DFT results

Formula & Space group & Method & Mean atomic volume [Å3/atom] \\
\hline
Cd4TeS3 & No. 215 & HSE06+D3 & 26.6 \\